r²SCAN + spin-orbit coupling run on Zr5Te4 (No. 87), r2SCAN structure finished: G/A (ballistic) across (001) = 0.279 ×10¹⁵ S/m², G/A (ballistic) across (100) = 0.296 ×10¹⁵ S/m², G/A (ballistic) across (110) = 0.290 ×10¹⁵ S/m², G/A (ballistic) across (101) = 0.280 ×10¹⁵ S/m², G/A (ballistic) across (111) = 0.279 ×10¹⁵ S/m²
r²SCAN + spin-orbit coupling run on NiPdTe (Pnma), r2SCAN structure, axes b < c < a finished: G/A (ballistic) across (001) = 0.401 ×10¹⁵ S/m², G/A (ballistic) across (100) = 0.375 ×10¹⁵ S/m², G/A (ballistic) across (010) = 0.550 ×10¹⁵ S/m², G/A (ballistic) across (110) = 0.511 ×10¹⁵ S/m², G/A (ballistic) across (101) = 0.388 ×10¹⁵ S/m², G/A (ballistic) across (011) = 0.505 ×10¹⁵ S/m²
PBEsol run on Pt7Cu (No. 225) (remark: not checked against measurements) finished: G/A (ballistic) across (001) = 1.55 ×10¹⁵ S/m², G/A (ballistic) across (110) = 1.54 ×10¹⁵ S/m², G/A (ballistic) across (111) = 1.45 ×10¹⁵ S/m², average Sharvin conductance per unit area over all plane orientations = 1.54 ×10¹⁵ S/m²
r2SCAN run on ZrCuSiP (P4/nmm), r2SCAN structure finished: G/A (ballistic) across (001) = 0.151 ×10¹⁵ S/m², G/A (ballistic) across (100) = 0.279 ×10¹⁵ S/m², G/A (ballistic) across (110) = 0.245 ×10¹⁵ S/m², G/A (ballistic) across (101) = 0.268 ×10¹⁵ S/m², G/A (ballistic) across (111) = 0.242 ×10¹⁵ S/m²
HSE06 run on Heusler ScCu2Ga (Fm-3m), r2SCAN structure finished: G/A (ballistic) across (001) = 0.513 ×10¹⁵ S/m², G/A (ballistic) across (110) = 0.525 ×10¹⁵ S/m², G/A (ballistic) across (111) = 0.556 ×10¹⁵ S/m²
PBEsol run on Heusler LiAg2In (Fm-3m) (remark: not checked against measurements) finished: G/A (ballistic) across (001) = 0.817 ×10¹⁵ S/m², G/A (ballistic) across (110) = 0.787 ×10¹⁵ S/m², G/A (ballistic) across (111) = 0.812 ×10¹⁵ S/m², average Sharvin conductance per unit area over all plane orientations = 0.804 ×10¹⁵ S/m²
HSE06 run on HfRhSi (No. 62), r2SCAN structure, axes b < a < c finished: G/A (ballistic) across (001) = 0.460 ×10¹⁵ S/m², G/A (ballistic) across (100) = 0.387 ×10¹⁵ S/m², G/A (ballistic) across (010) = 0.457 ×10¹⁵ S/m², G/A (ballistic) across (110) = 0.437 ×10¹⁵ S/m², G/A (ballistic) across (101) = 0.441 ×10¹⁵ S/m², G/A (ballistic) across (011) = 0.474 ×10¹⁵ S/m²
LAK run on Nb5Pd4P4 (No. 87), r2SCAN structure finished: G/A (ballistic) across (001) = 0.334 ×10¹⁵ S/m², G/A (ballistic) across (100) = 0.315 ×10¹⁵ S/m², G/A (ballistic) across (110) = 0.316 ×10¹⁵ S/m², G/A (ballistic) across (101) = 0.332 ×10¹⁵ S/m², G/A (ballistic) across (111) = 0.328 ×10¹⁵ S/m²
PBEsol run on Lu2Pd2Pb (P4/mbm), r2SCAN structure finished: G/A (ballistic) across (001) = 0.556 ×10¹⁵ S/m², G/A (ballistic) across (100) = 0.433 ×10¹⁵ S/m², G/A (ballistic) across (110) = 0.431 ×10¹⁵ S/m², G/A (ballistic) across (101) = 0.592 ×10¹⁵ S/m², G/A (ballistic) across (111) = 0.596 ×10¹⁵ S/m²
r²SCAN + spin-orbit coupling run on Hf3Ni2Si3 (No. 63), r2SCAN structure, axes a < b < c finished: G/A (ballistic) across (111) = 0.344 ×10¹⁵ S/m²
RPBE run on MgCu2-type Al2La (remark: not checked against measurements) finished: G/A (ballistic) across (001) = 0.463 ×10¹⁵ S/m², G/A (ballistic) across (110) = 0.454 ×10¹⁵ S/m², G/A (ballistic) across (111) = 0.462 ×10¹⁵ S/m², average Sharvin conductance per unit area over all plane orientations = 0.461 ×10¹⁵ S/m²
HSE06 run on LaBi (Fm-3m), r2SCAN structure (remark: without dispersion, so weakly bound layers or chains may lie too far apart; its Fermi surface is small, so slight doping could change this greatly) finished: G/A (ballistic) across (001) = 0.0439 ×10¹⁵ S/m², G/A (ballistic) across (110) = 0.0452 ×10¹⁵ S/m², G/A (ballistic) across (111) = 0.0461 ×10¹⁵ S/m²
r2SCAN run on Li2PdGa (No. 216) (remark: not checked against measurements) finished: G/A (ballistic) across (001) = 0.935 ×10¹⁵ S/m², G/A (ballistic) across (110) = 0.887 ×10¹⁵ S/m², G/A (ballistic) across (111) = 0.903 ×10¹⁵ S/m², average Sharvin conductance per unit area over all plane orientations = 0.907 ×10¹⁵ S/m²
PBEsol run on NaCl-type yttrium monoselenide, r2SCAN structure (remark: the lattice has imaginary phonons at 295 K in one or more functionals) finished: G/A (ballistic) across (001) = 0.634 ×10¹⁵ S/m², G/A (ballistic) across (110) = 0.712 ×10¹⁵ S/m², G/A (ballistic) across (111) = 0.738 ×10¹⁵ S/m²
PBEsol run on Lu3Pd2Ga9 (No. 71), r2SCAN structure, axes a < b < c finished: G/A (ballistic) across (001) = 0.183 ×10¹⁵ S/m², G/A (ballistic) across (100) = 0.233 ×10¹⁵ S/m², G/A (ballistic) across (010) = 0.208 ×10¹⁵ S/m², G/A (ballistic) across (110) = 0.241 ×10¹⁵ S/m², G/A (ballistic) across (101) = 0.227 ×10¹⁵ S/m², G/A (ballistic) across (011) = 0.219 ×10¹⁵ S/m²
r2SCAN run on Lu6Ni2Ga (No. 71), r2SCAN structure, axes a < b < c finished: G/A (ballistic) across (111) = 0.231 ×10¹⁵ S/m²
LAK run on CaMgPd (No. 62), r2SCAN structure, axes b < a < c finished: G/A (ballistic) across (111) = 0.497 ×10¹⁵ S/m²
r²SCAN + spin-orbit coupling run on LaNiIn4 (No. 63), r2SCAN structure, axes a < c < b finished: G/A (ballistic) across (001) = 0.405 ×10¹⁵ S/m², G/A (ballistic) across (100) = 0.443 ×10¹⁵ S/m², G/A (ballistic) across (010) = 0.301 ×10¹⁵ S/m², G/A (ballistic) across (110) = 0.434 ×10¹⁵ S/m², G/A (ballistic) across (101) = 0.425 ×10¹⁵ S/m², G/A (ballistic) across (011) = 0.385 ×10¹⁵ S/m²
r2SCAN run on IrIn3 (No. 62), r2SCAN structure, axes c < a < b finished: G/A (ballistic) across (111) = 0.345 ×10¹⁵ S/m²
PBEsol run on InTaSe2 (No. 187), r2SCAN structure (remark: the lattice has imaginary phonons at 295 K in one or more functionals) finished: G/A (ballistic) across (0001) = 0.232 ×10¹⁵ S/m², G/A (ballistic) across (10-10) = 0.335 ×10¹⁵ S/m², G/A (ballistic) across (11-20) = 0.335 ×10¹⁵ S/m², G/A (ballistic) across (10-11) = 0.342 ×10¹⁵ S/m²
r²SCAN + spin-orbit coupling run on Pt5Ga3 (No. 65), r2SCAN structure, axes c < a < b (remark: the lattice has imaginary phonons at 295 K in one or more functionals) finished: G/A (ballistic) across (111) = 0.525 ×10¹⁵ S/m²
HSE06 run on LaPd (No. 63), r2SCAN structure, axes a < c < b finished: G/A (ballistic) across (001) = 0.691 ×10¹⁵ S/m², G/A (ballistic) across (100) = 0.520 ×10¹⁵ S/m², G/A (ballistic) across (010) = 0.474 ×10¹⁵ S/m², G/A (ballistic) across (110) = 0.533 ×10¹⁵ S/m², G/A (ballistic) across (101) = 0.645 ×10¹⁵ S/m², G/A (ballistic) across (011) = 0.656 ×10¹⁵ S/m²
r²SCAN + spin-orbit coupling run on LuRu3B2 (P6/mmm) (remark: not checked against measurements; the lattice has imaginary phonons at 295 K in one or more functionals) finished: G/A (ballistic) across (0001) = 0.773 ×10¹⁵ S/m², G/A (ballistic) across (10-10) = 0.561 ×10¹⁵ S/m², G/A (ballistic) across (11-20) = 0.562 ×10¹⁵ S/m², G/A (ballistic) across (10-11) = 0.725 ×10¹⁵ S/m², average Sharvin conductance per unit area over all plane orientations = 0.651 ×10¹⁵ S/m²
r2SCAN run on CaAu4Cd2 (I4/mmm), r2SCAN structure finished: G/A (ballistic) across (001) = 0.453 ×10¹⁵ S/m², G/A (ballistic) across (100) = 0.491 ×10¹⁵ S/m², G/A (ballistic) across (110) = 0.478 ×10¹⁵ S/m², G/A (ballistic) across (101) = 0.464 ×10¹⁵ S/m², G/A (ballistic) across (111) = 0.470 ×10¹⁵ S/m²
HSE06 run on dizirconium silicide (No. 140), r2SCAN structure finished: G/A (ballistic) across (001) = 0.511 ×10¹⁵ S/m², G/A (ballistic) across (100) = 0.270 ×10¹⁵ S/m², G/A (ballistic) across (110) = 0.271 ×10¹⁵ S/m², G/A (ballistic) across (101) = 0.444 ×10¹⁵ S/m², G/A (ballistic) across (111) = 0.405 ×10¹⁵ S/m²
r2SCAN run on Hf3Si2 (No. 127), r2SCAN structure finished: G/A (ballistic) across (001) = 0.589 ×10¹⁵ S/m², G/A (ballistic) across (100) = 0.467 ×10¹⁵ S/m², G/A (ballistic) across (110) = 0.451 ×10¹⁵ S/m², G/A (ballistic) across (101) = 0.564 ×10¹⁵ S/m², G/A (ballistic) across (111) = 0.550 ×10¹⁵ S/m²
LAK run on KAu4Sn2 (I-4c2), r2SCAN structure finished: G/A (ballistic) across (001) = 0.486 ×10¹⁵ S/m², G/A (ballistic) across (100) = 0.336 ×10¹⁵ S/m², G/A (ballistic) across (110) = 0.341 ×10¹⁵ S/m², G/A (ballistic) across (101) = 0.442 ×10¹⁵ S/m², G/A (ballistic) across (111) = 0.419 ×10¹⁵ S/m²
PBEsol run on L12 TiIr3 (remark: not checked against measurements) finished: G/A (ballistic) across (001) = 0.996 ×10¹⁵ S/m², G/A (ballistic) across (110) = 0.963 ×10¹⁵ S/m², G/A (ballistic) across (111) = 0.979 ×10¹⁵ S/m², average Sharvin conductance per unit area over all plane orientations = 0.980 ×10¹⁵ S/m²
r²SCAN + spin-orbit coupling run on alpha-zirconium monosilicide, r2SCAN structure, axes b < c < a finished: G/A (ballistic) across (111) = 0.236 ×10¹⁵ S/m²
HSE06 run on InTaS2 (No. 194), r2SCAN structure (remark: without dispersion, so weakly bound layers or chains may lie too far apart) finished: G/A (ballistic) across (0001) = 0.210 ×10¹⁵ S/m², G/A (ballistic) across (10-10) = 0.373 ×10¹⁵ S/m², G/A (ballistic) across (11-20) = 0.367 ×10¹⁵ S/m², G/A (ballistic) across (10-11) = 0.377 ×10¹⁵ S/m²
PBEsol run on WBe12 (No. 139), r2SCAN structure finished: G/A (ballistic) across (001) = 0.413 ×10¹⁵ S/m², G/A (ballistic) across (100) = 0.281 ×10¹⁵ S/m², G/A (ballistic) across (110) = 0.293 ×10¹⁵ S/m², G/A (ballistic) across (101) = 0.383 ×10¹⁵ S/m², G/A (ballistic) across (111) = 0.366 ×10¹⁵ S/m²
r²SCAN + spin-orbit coupling run on LiCu2Ge (No. 225) (remark: not checked against measurements) finished: G/A (ballistic) across (001) = 0.814 ×10¹⁵ S/m², G/A (ballistic) across (110) = 0.793 ×10¹⁵ S/m², G/A (ballistic) across (111) = 0.809 ×10¹⁵ S/m², average Sharvin conductance per unit area over all plane orientations = 0.804 ×10¹⁵ S/m²